Simulation summary

Crystal & System & Method & Remark & Copper 2p3/2 electron binding energy below the Fermi level after calibration against a single experimental peak [eV] & Binding energy offset of the copper 2p3/2 photoemission peak from the substrate's own peak [eV] & Initial-state contribution to the Cu 2p3/2 core-level shift relative to the substrate peak [eV] & ΔBE_final(Cu 2p3/2) vs. substrate peak [eV] \\
\hline
bare Cu(111) & surface Cu atom (bonded to 9 Cu, and to S of the adsorbate; 0.1 Å above the adsorbate-free surface's top heavy atom) beside intact adsorbed MeSH, coverage 1.14 per nm² & r2SCAN ΔSCF on r2SCAN+rVV10 geometries & its lab check passed, but had no case like this & 932.80 & 0.00 & 0.08 & -0.08 \\